Relaxed structures from a DFT study of these cases:
- an O vacancy with added H near the interface of amorphous HfO2 on amorphous Al2O3
- an O vacancy near the interface of amorphous HfO2 on amorphous Al2O3

They can include metastable forms and reference structures, such as a clean host or a free molecule. Learned potentials proposed many of the starting structures, and made any amorphous part.

A periodic cell (Al52HHf40O157, charge +2, net moment 1 μB), relaxed in r2SCAN:
250
Lattice="11 0 0 0 11 0 0 0 23.3476" pbc="T T T"
Al 3.295 7.145 0.071
O 0.741 4.505 0.151
Hf 0.026 6.548 0.258
Hf 4.692 2.251 0.449
Hf 1.175 9.494 0.35
O 2.402 0.151 0.547
O 9.666 3.066 0.498
O 3.744 5.438 0.557
O 7.075 7.241 0.616
Hf 8.174 1.811 0.787
Hf 8.017 8.939 1.043
Hf 4.472 9.964 1.04
O 9.987 8.202 1.132
O 1.686 7.598 1.241
O 4.395 7.802 1.386
O 8.58 10.954 1.445
O 7.451 4.96 1.573
O 0.965 1.927 1.67
O 6.293 9.811 1.798
O 5.047 3.721 1.949
Hf 5.343 5.816 1.881
O 4.403 1.082 2.024
O 10.162 5.615 2.003
Hf 0.05 3.75 2.132
O 0.769 9.909 2.327
O 7.035 1.739 2.575
O 3.337 9.878 2.705
Hf 2.321 0.721 2.754
O 1.636 4.41 3.017
Hf 10.543 8.443 3.121
Hf 2.809 7.946 3.169
O 8.414 9.034 3.155
Hf 8.425 5.268 3.295
O 3.843 6.241 3.346
Hf 7.345 10.874 3.367
O 9.538 3.464 3.51
O 6.582 6.426 3.502
Hf 5.285 2.575 3.621
O 1.011 7.263 3.834
O 3.432 1.881 4.087
O 9.381 6.968 4.172
O 8.966 0.57 4.43
O 1.258 0.799 4.441
O 7.113 3.964 4.351
O 4.581 4.198 4.585
Hf 2.677 4.941 4.571
O 6.259 9.694 4.636
Hf 7.444 7.94 4.752
Hf 8.41 2.514 5.018
O 10.684 9.158 5.021
O 6.484 1.529 5.099
O 3.172 8.387 5.07
Hf 10.723 0.103 5.45
O 1.856 3.384 5.537
Hf 5.777 5.491 5.661
O 7.771 6.055 5.759
O 5.707 7.502 5.844
O 4.213 0.203 5.869
Hf 10.808 7.077 5.878
O 1.537 5.939 6.035
Hf 4.632 9.229 6.042
Hf 2.643 1.529 6.101
O 10.178 5.041 6.065
O 10.296 2.058 6.189
O 8.389 8.768 6.236
O 3.955 5.561 6.718
O 1.4 10.968 6.796
O 4.308 2.777 6.851
O 8.221 3.232 6.878
Hf 0.731 4.097 7.035
Hf 5.633 1.213 7.054
O 1.081 8.13 7.223
Hf 8.524 5.186 7.386
O 9.912 10.668 7.412
O 7.723 0.88 7.482
O 6.372 4.914 7.55
O 5.856 10.157 7.642
Hf 2.707 6.896 7.694
O 9.749 6.959 7.669
Hf 7.89 9.885 7.694
O 1.627 2.402 7.823
O 3.793 8.636 7.94
Hf 9.447 1.824 8.021
Hf 0.618 9.795 8.204
O 3.722 0.714 8.296
Hf 4.785 4.038 8.431
O 10.194 3.788 8.498
O 1.616 5.261 8.451
O 5.875 2.374 8.773
O 4.178 5.853 9.343
O 10.907 1.038 9.445
Hf 2.274 1.529 9.539
O 8.461 5.641 9.469
O 8.65 9.659 9.521
Hf 4.392 10.16 9.47
Hf 9.217 7.564 9.585
O 1.983 10.277 9.64
O 3.11 3.411 9.839
O 0.004 8.555 9.795
O 8.478 2.486 9.897
O 2.283 7.267 9.921
O 5.88 8.624 10.066
O 6.162 0.12 10.156
Hf 2.289 5.183 10.348
Hf 9.463 4.193 10.429
Hf 6.63 2.037 10.626
O 3.83 0.762 10.81
O 5.847 3.923 10.799
Hf 4.559 7.251 10.767
O 0.342 5.08 11.053
Hf 1.533 8.859 11.14
Hf 7.351 9.757 11.06
O 3.628 9.018 11.153
Hf 10.454 0.948 11.383
O 8.252 7.887 11.361
O 1.512 1.421 11.607
O 8.319 0.57 11.696
O 10.359 2.927 11.95
O 3.266 6.07 11.965
H 0.408 6.659 11.97
O 0.018 10.124 11.999
O 8.305 4.694 12.062
Al 6.521 4.829 12.115
O 6.036 6.544 12.057
Al 2.949 0.627 12.29
O 0.657 7.37 12.6
O 6.521 2.058 12.722
Al 0.263 4.273 12.656
Al 7.319 7.527 12.884
O 6.778 9.257 12.965
O 2.166 10.18 13.099
O 1.858 4.214 13.317
Al 8.14 1.272 13.394
O 4.193 0.553 13.57
O 9.881 0.605 13.698
O 10.291 5.319 13.715
Al 2.933 6.197 13.682
Al 0.408 10.491 13.787
Al 8.553 4.514 13.941
O 6.712 4.59 13.893
O 8.735 7.284 13.891
Al 10.479 7.191 14.027
O 3.458 7.987 14.006
Al 5.602 1.46 14.098
O 8.812 2.761 14.198
Al 3.538 9.842 14.271
O 4.399 5.65 14.541
O 7 0.415 14.569
O 0.129 8.956 14.726
Al 6.743 9.621 14.704
O 6.526 7.461 14.779
O 0.923 1.024 14.867
Al 10.315 1.966 14.926
Al 1.596 4.159 15.053
Al 4.779 7.423 15.058
Al 5.508 4.463 15.156
O 1.926 5.932 15.18
O 5.062 9.476 15.295
O 5.294 2.668 15.391
O 10.967 3.602 15.491
O 8.484 5.188 15.737
Al 8.164 7.279 15.677
O 8.184 9.207 15.695
O 3.022 10.691 15.761
Al 2.234 1.242 16.027
O 2.581 3.08 15.977
O 10.126 7.022 15.964
O 9.585 1.159 16.322
Al 10.271 5.091 16.408
Al 0.139 8.434 16.444
Al 9.03 10.457 16.555
O 4.197 7.234 16.716
O 5.871 4.892 16.87
Al 2.368 6.301 16.916
Al 4.309 10.225 16.99
Al 5.565 2.283 17.178
O 1.621 7.915 17.224
Al 7.656 4.755 17.331
O 0.749 5.47 17.33
O 5.349 0.598 17.449
O 7.266 2.88 17.365
O 7.41 7.054 17.381
O 10.411 9.758 17.421
Al 8.569 1.762 17.612
O 2.514 1.466 17.73
Al 5.633 7.516 17.749
O 7.967 0.092 17.779
Al 2.622 3.285 17.827
O 9.565 4.38 17.913
O 3.202 5.091 17.946
O 5.505 9.227 17.927
O 2.969 10.037 18.223
O 4.466 3.089 18.374
Al 4.932 4.904 18.47
Al 2.106 8.655 18.743
Al 6.682 10.315 18.682
O 1.16 3.482 18.895
Al 0.197 5.003 19.017
O 7.611 5.134 19.093
O 5.341 6.541 19.147
O 9.207 2.083 19.177
Al 7.984 6.992 19.249
Al 10.678 10.377 19.171
Al 2.692 0.475 19.269
O 7.558 8.88 19.42
O 0.853 0.609 19.523
O 9.704 6.935 19.452
Al 8.807 3.867 19.615
O 0.613 8.976 19.62
O 1.105 6.246 19.958
O 3.031 7.91 19.993
O 6.654 0.439 20.127
O 2.738 1.997 20.246
Al 0.968 2.28 20.182
O 5.311 4.414 20.274
O 9.43 10.748 20.334
Al 8.252 1.264 20.516
Al 3.944 3.21 20.471
O 10.279 4.25 20.533
Al 10.973 7.546 20.451
O 3.745 10.631 20.572
O 7.803 3.025 20.832
Al 2.667 6.301 20.824
Al 5.726 6.089 20.977
O 7.258 7.005 20.976
O 2.938 4.523 21.16
Al 7.233 8.746 21.155
Al 3.97 8.864 21.189
Al 5.254 0.289 21.298
O 5.034 2.234 21.471
O 5.649 9.371 21.522
Al 6.375 3.47 21.658
O 4.32 6.948 21.731
O 0.476 2.41 21.895
Al 9.553 10.604 22.093
O 0.061 8.088 22.158
O 8.507 1.005 22.278
Al 10.378 3.872 22.349
O 6.406 5.089 22.377
O 8.371 9.307 22.397
O 1.926 6.36 22.467
O 9.431 5.535 22.712
O 3.11 8.943 22.825
O 0.089 10.943 22.846
Al 2.495 4.553 22.942
O 5.143 0.351 23.065
O 2.822 2.782 23.245
Al 1.334 1.539 23.278
O 6.619 2.702 23.296
Al 7.761 5.725 23.325

A periodic cell (Al52HHf40O157, net moment 1 μB), relaxed in r2SCAN:
250
Lattice="11 0 0 0 11 0 0 0 23.3476" pbc="T T T"
O 0.781 4.536 0.134
Al 3.335 7.178 0.081
Hf 0.057 6.58 0.264
Hf 1.225 9.536 0.349
Hf 4.723 2.279 0.435
O 2.433 0.185 0.508
O 9.704 3.086 0.488
O 3.779 5.466 0.567
O 7.09 7.298 0.561
Hf 8.207 1.841 0.811
Hf 8.034 8.97 1.127
Hf 4.524 10 1.062
O 1.728 7.641 1.213
O 9.988 8.197 1.163
O 4.423 7.814 1.413
O 8.567 10.966 1.431
O 7.467 5.009 1.527
O 1.008 1.958 1.661
Hf 5.365 5.803 1.903
O 6.282 9.797 1.942
O 4.384 1.114 1.98
O 5.069 3.728 1.955
O 10.208 5.633 1.976
Hf 0.115 3.784 2.132
O 0.766 9.957 2.298
O 7.137 1.826 2.609
O 3.323 9.902 2.662
Hf 2.331 0.738 2.766
O 1.67 4.443 3.058
Hf 10.617 8.448 3.138
Hf 8.461 5.276 3.234
Hf 2.88 7.955 3.171
O 8.414 9.038 3.207
O 3.927 6.244 3.413
O 9.587 3.49 3.465
O 6.651 6.482 3.496
Hf 7.322 10.959 3.472
Hf 5.306 2.487 3.613
O 1.094 7.282 3.764
O 3.445 1.828 4.114
O 9.415 6.935 4.161
O 7.174 4.047 4.332
O 9.01 0.672 4.475
O 1.264 0.839 4.461
O 4.571 4.131 4.648
Hf 2.683 4.994 4.662
Hf 7.539 7.93 4.796
Hf 8.449 2.6 5.024
O 3.183 8.53 5.033
O 10.717 9.215 4.976
O 6.53 1.655 5.184
O 6.796 9.865 5.265
Hf 10.738 0.141 5.459
O 1.89 3.4 5.591
Hf 5.705 5.546 5.606
O 5.722 7.625 5.754
O 4.238 0.197 5.902
O 7.697 6.106 5.86
O 10.005 4.964 6.031
Hf 10.544 7.081 5.997
O 1.326 5.935 6.054
Hf 2.641 1.53 6.162
O 10.303 2.13 6.241
Hf 4.567 9.217 6.22
O 8.746 8.41 6.334
O 3.814 5.871 6.438
O 1.362 10.959 6.845
O 8.119 3.165 6.932
O 4.258 2.769 6.984
Hf 0.608 4.065 7.001
Hf 5.635 1.216 7.054
O 0.912 8.141 7.273
Hf 7.821 9.878 7.302
Hf 8.376 5.082 7.43
O 9.83 10.663 7.365
O 7.687 0.852 7.531
O 6.189 4.886 7.476
Hf 2.519 6.874 7.662
O 9.761 6.695 7.845
O 5.788 10.17 7.777
O 1.527 2.382 7.852
O 3.673 8.611 7.969
Hf 9.385 1.815 8.056
O 3.61 0.678 8.324
Hf 0.524 9.83 8.277
O 1.63 5.164 8.41
O 10.1 3.802 8.5
Hf 4.818 3.921 8.627
O 5.902 2.272 8.819
O 8.239 9.231 9.157
O 4.157 5.82 9.334
O 10.818 0.889 9.431
Hf 2.178 1.497 9.544
O 8.186 5.558 9.451
Hf 4.273 10.162 9.555
Hf 9.201 7.405 9.665
O 1.898 10.23 9.703
O 3.121 3.337 9.838
O 8.455 2.482 9.875
O 2.132 7.191 9.921
O 10.848 8.591 9.882
O 5.717 8.613 10.123
O 6.038 0.113 10.298
Hf 2.278 5.117 10.336
Hf 9.462 4.276 10.449
Hf 6.679 1.983 10.653
O 3.704 0.733 10.848
O 5.773 3.871 10.762
H 10.096 6.205 10.818
Hf 4.457 7.202 10.789
O 0.503 4.531 10.943
Hf 7.275 9.674 10.953
O 3.473 8.937 11.21
Hf 1.407 8.705 11.265
Hf 10.399 0.858 11.398
O 8.185 7.865 11.353
O 1.404 1.444 11.617
O 8.287 0.475 11.651
O 10.111 2.784 11.954
O 8.201 4.618 12.033
O 3.192 6.027 12.003
O 5.984 6.518 12.02
Al 6.447 4.797 12.09
O 10.986 10.062 12.125
Al 2.861 0.704 12.349
Al 0.319 3.916 12.575
O 6.583 2.135 12.72
Al 7.272 7.492 12.881
O 6.766 9.242 12.918
O 0.985 7.365 12.972
O 2.137 10.291 13.217
O 1.839 3.799 13.323
Al 8.181 1.332 13.372
O 10.311 5.079 13.512
O 4.21 0.63 13.551
Al 2.714 6.529 13.649
O 9.917 0.74 13.655
Al 10.507 6.817 13.821
O 8.758 7.105 13.784
Al 8.518 4.506 13.885
O 6.672 4.652 13.886
Al 0.421 10.653 13.877
O 3.475 8.134 14.049
Al 5.631 1.52 14.083
O 8.77 2.794 14.303
Al 3.576 9.959 14.296
O 7.03 0.453 14.506
O 4.316 5.77 14.502
O 6.548 7.444 14.717
Al 6.788 9.674 14.655
O 0.985 1.218 14.842
Al 10.333 2.058 14.962
Al 1.653 4.096 14.998
Al 4.796 7.465 15.038
Al 5.424 4.567 15.106
O 1.902 5.87 15.162
O 10.876 9.633 15.196
O 5.286 2.761 15.323
O 5.123 9.539 15.292
O 0.005 3.668 15.547
Al 8.203 7.277 15.59
O 8.224 9.171 15.592
O 8.546 5.246 15.713
O 10.303 7.04 15.735
O 3.064 10.767 15.788
O 2.644 3.136 16.037
Al 2.268 1.308 16.051
O 9.704 1.137 16.322
Al 10.329 5.112 16.425
Al 9.307 10.359 16.375
Al 0.166 8.463 16.472
O 4.282 7.295 16.717
O 5.891 4.888 16.84
Al 2.348 6.298 16.9
Al 4.391 10.29 16.986
Al 5.577 2.383 17.106
O 1.691 7.957 17.187
O 5.334 0.718 17.303
O 7.318 2.867 17.295
Al 7.695 4.73 17.275
O 7.481 7.088 17.346
O 0.73 5.582 17.402
Al 8.556 1.647 17.541
O 10.356 9.607 17.623
O 8.045 10.967 17.613
Al 5.713 7.578 17.735
O 2.483 1.506 17.766
Al 2.638 3.325 17.861
O 9.59 4.388 17.898
O 5.606 9.298 17.944
O 3.226 5.149 17.951
O 3.045 10.067 18.229
O 4.484 3.137 18.374
Al 4.967 4.957 18.451
Al 2.179 8.677 18.727
Al 6.903 10.225 18.693
O 1.176 3.545 18.921
O 7.637 5.119 19.043
O 9.183 2.038 19.111
Al 0.176 5.071 19.063
O 5.428 6.583 19.13
Al 8.056 6.948 19.238
Al 10.715 10.351 19.233
Al 2.723 0.494 19.279
O 9.792 6.857 19.457
O 7.688 8.813 19.466
O 0.88 0.612 19.563
Al 8.827 3.824 19.552
O 0.719 8.981 19.68
O 1.156 6.249 20.012
O 3.11 7.911 19.966
O 6.729 0.412 20.072
O 2.775 2.027 20.244
Al 1.005 2.305 20.178
O 5.356 4.442 20.249
Al 4.003 3.227 20.442
O 9.461 10.745 20.376
Al 8.295 1.264 20.511
O 10.266 4.23 20.523
Al 0.035 7.554 20.471
O 3.789 10.652 20.586
O 7.828 3.02 20.796
Al 2.732 6.32 20.827
Al 5.771 6.095 20.966
O 7.338 6.959 20.993
O 3.008 4.543 21.158
Al 7.305 8.699 21.204
Al 4.025 8.878 21.179
Al 5.328 0.282 21.275
O 5.092 2.234 21.435
O 5.716 9.367 21.47
Al 6.423 3.473 21.651
O 4.378 6.964 21.726
O 0.514 2.438 21.89
Al 9.555 10.622 22.143
O 0.077 8.108 22.169
O 8.521 1.033 22.279
Al 10.399 3.896 22.346
O 6.426 5.088 22.366
O 8.398 9.314 22.444
O 1.984 6.389 22.464
O 9.463 5.564 22.701
O 3.183 8.966 22.82
Al 2.537 4.585 22.931
O 0.104 10.967 22.859
O 5.229 0.353 23.058
O 2.859 2.815 23.228
Al 1.369 1.57 23.27
O 6.659 2.719 23.292
Al 7.778 5.788 23.276

A periodic cell (Al52HHf40O157, charge +1), relaxed in r2SCAN:
250
Lattice="11 0 0 0 11 0 0 0 23.3476" pbc="T T T"
Al 7.759 5.714 0.017
Al 3.289 7.161 0.075
O 0.745 4.51 0.155
Hf 0.017 6.549 0.279
Hf 1.177 9.511 0.344
Hf 4.709 2.275 0.447
O 2.401 0.161 0.523
O 9.668 3.055 0.497
O 3.748 5.459 0.553
O 7.055 7.231 0.646
Hf 8.171 1.798 0.78
Hf 4.476 9.986 1.043
O 9.964 8.181 1.15
Hf 8.007 8.939 1.076
O 1.687 7.614 1.228
O 4.391 7.822 1.39
O 8.584 10.938 1.428
O 7.444 4.954 1.612
O 0.986 1.939 1.667
O 5.044 3.746 1.936
Hf 5.337 5.838 1.902
O 6.278 9.817 1.853
O 4.364 1.113 2.007
O 10.152 5.59 2.013
Hf 0.041 3.742 2.166
O 0.757 9.925 2.312
O 6.977 1.708 2.494
O 3.323 9.9 2.684
Hf 2.323 0.739 2.772
O 1.611 4.412 3.06
Hf 10.559 8.462 3.134
Hf 2.821 7.963 3.17
O 8.41 9.031 3.179
Hf 8.416 5.217 3.346
O 3.833 6.244 3.339
Hf 7.354 10.9 3.407
O 9.531 3.417 3.532
Hf 5.285 2.584 3.606
O 6.572 6.413 3.559
O 1.034 7.289 3.823
O 3.482 1.825 4.138
O 9.376 6.939 4.165
O 9.026 0.609 4.369
O 7.127 3.918 4.405
O 1.26 0.837 4.45
O 4.561 4.182 4.602
Hf 2.656 4.99 4.627
Hf 7.465 7.925 4.799
O 6.377 9.713 4.777
O 6.486 1.491 4.979
O 3.221 8.467 5.042
O 10.668 9.187 5.002
Hf 8.426 2.471 5.132
Hf 10.742 0.132 5.463
O 1.914 3.38 5.572
Hf 5.725 5.489 5.69
O 7.741 6.016 5.807
O 4.288 0.189 5.928
Hf 10.637 7.035 5.9
O 5.765 7.531 5.92
O 10.031 4.892 6.013
O 1.342 5.884 6.034
Hf 4.642 9.199 6.14
Hf 2.715 1.54 6.178
O 10.28 2.027 6.312
O 8.546 8.539 6.332
O 3.821 5.822 6.427
O 1.455 10.961 6.783
O 7.828 0.748 6.993
Hf 5.747 1.164 6.994
O 4.431 2.773 6.986
O 8.097 3.124 7.025
Hf 0.637 4.015 7.011
O 1.01 8.104 7.176
Hf 8.446 5.076 7.42
O 9.979 10.565 7.412
O 6.255 4.893 7.579
Hf 2.606 6.872 7.637
O 9.796 6.734 7.729
Hf 7.975 9.812 7.69
O 1.669 2.413 7.824
O 5.923 10.187 7.774
O 3.748 8.615 7.954
Hf 9.301 1.652 8.153
Hf 0.681 9.775 8.17
O 3.68 0.704 8.33
O 1.603 5.202 8.416
O 10.139 3.738 8.51
Hf 4.95 3.825 8.712
O 6.087 2.136 8.836
O 4.191 5.774 9.312
O 10.997 1.065 9.424
O 8.432 10.931 9.422
O 8.356 5.578 9.483
Hf 4.374 10.2 9.546
Hf 2.203 1.511 9.556
Hf 9.324 7.448 9.578
O 1.974 10.249 9.668
O 10.937 8.594 9.789
O 3.138 3.374 9.874
O 2.234 7.255 9.886
O 8.606 2.456 10.041
O 5.908 8.602 10.025
Hf 2.315 5.177 10.296
Hf 9.508 4.217 10.427
O 5.978 0.051 10.551
Hf 6.763 1.874 10.743
O 5.922 3.833 10.742
Hf 4.594 7.238 10.692
O 3.699 0.761 10.838
Hf 7.488 9.757 10.851
O 0.374 5.086 11.062
Hf 1.535 8.863 11.144
O 3.626 8.966 11.152
Hf 10.362 0.984 11.323
O 8.403 7.919 11.293
O 1.422 1.454 11.646
O 8.279 0.606 11.825
O 3.303 6.061 11.924
O 10.362 2.946 11.987
O 6.105 6.526 11.963
H 0.45 6.637 11.97
O 10.969 10.156 11.961
O 8.326 4.697 12.066
Al 6.551 4.796 12.081
Al 2.857 0.683 12.329
O 0.664 7.367 12.591
Al 0.292 4.274 12.663
O 6.503 2.125 12.787
Al 7.379 7.553 12.768
O 6.878 9.268 12.855
O 2.13 10.171 13.07
O 1.893 4.259 13.328
Al 8.124 1.274 13.487
O 4.114 0.61 13.596
Al 2.932 6.171 13.643
O 10.314 5.321 13.718
Al 0.364 10.504 13.75
O 9.852 0.587 13.767
Al 8.56 4.525 13.932
O 6.716 4.614 13.876
O 8.733 7.262 13.853
Al 10.481 7.192 14.013
O 3.43 7.98 13.981
Al 5.561 1.461 14.109
O 8.811 2.774 14.24
Al 3.504 9.835 14.246
O 4.407 5.659 14.515
O 6.948 0.403 14.583
Al 6.744 9.587 14.607
O 6.519 7.507 14.744
O 0.122 8.962 14.702
O 0.943 1.05 14.829
Al 10.33 1.976 14.932
Al 4.769 7.44 15.019
Al 1.609 4.178 15.064
Al 5.515 4.475 15.139
O 1.94 5.946 15.178
O 5.049 9.488 15.226
O 5.29 2.686 15.396
O 10.982 3.613 15.493
Al 8.155 7.297 15.641
O 8.188 9.217 15.648
O 8.487 5.198 15.728
O 2.992 10.663 15.756
O 10.124 7.033 15.943
Al 2.243 1.242 16.006
O 2.592 3.085 15.972
O 9.609 1.171 16.338
Al 10.274 5.105 16.397
Al 0.137 8.447 16.423
Al 9.024 10.465 16.524
O 4.196 7.247 16.687
O 5.875 4.907 16.857
Al 2.374 6.319 16.905
Al 4.306 10.222 16.962
Al 5.566 2.29 17.173
O 1.617 7.931 17.214
Al 7.658 4.766 17.319
O 0.749 5.487 17.325
O 5.331 0.606 17.432
O 7.268 2.888 17.364
O 7.415 7.065 17.357
O 10.4 9.762 17.407
Al 8.573 1.767 17.609
O 2.514 1.467 17.714
Al 5.637 7.517 17.716
O 7.959 0.099 17.753
Al 2.627 3.288 17.82
O 9.57 4.388 17.906
O 3.203 5.102 17.934
O 5.516 9.23 17.88
O 2.981 10.038 18.221
O 4.469 3.1 18.366
Al 4.933 4.915 18.46
Al 2.1 8.665 18.737
Al 6.677 10.32 18.659
O 1.16 3.488 18.885
Al 0.199 5.011 19.011
O 7.614 5.144 19.08
O 5.344 6.554 19.125
O 9.216 2.082 19.172
Al 7.979 7.005 19.234
Al 10.671 10.383 19.162
Al 2.696 0.481 19.258
O 9.699 6.947 19.447
O 7.551 8.893 19.407
O 0.853 0.613 19.514
Al 8.81 3.874 19.607
O 0.607 8.982 19.614
O 1.102 6.255 19.955
O 3.025 7.921 19.989
O 6.648 0.446 20.105
O 2.741 2.01 20.227
Al 0.968 2.286 20.176
O 5.308 4.43 20.267
O 9.424 10.742 20.331
Al 8.25 1.265 20.506
Al 3.943 3.224 20.472
O 10.279 4.254 20.532
Al 10.967 7.552 20.454
O 3.744 10.645 20.57
O 7.795 3.026 20.805
Al 2.664 6.313 20.825
Al 5.729 6.102 20.972
O 7.253 7.02 20.956
Al 7.233 8.756 21.147
O 2.935 4.535 21.155
Al 3.969 8.873 21.185
Al 5.258 0.299 21.294
O 5.037 2.245 21.461
O 5.648 9.383 21.508
Al 6.381 3.483 21.648
O 4.321 6.958 21.719
O 0.487 2.416 21.891
Al 9.536 10.595 22.097
O 0.046 8.085 22.161
O 8.491 1.001 22.263
Al 10.382 3.876 22.361
O 6.422 5.102 22.367
O 8.354 9.3 22.41
O 1.926 6.37 22.464
O 9.422 5.532 22.727
O 3.118 8.953 22.818
O 0.075 10.94 22.836
Al 2.496 4.57 22.944
O 5.17 0.364 23.066
O 2.838 2.799 23.232
Al 1.351 1.559 23.279
O 6.635 2.723 23.276
